crystal, space group, theory, current spin polarisation (positive for majority spin) [%]
yttrium antimonide (YSb), "P6₃/mmc, hexagonal", r²SCAN+rVV10, 0.0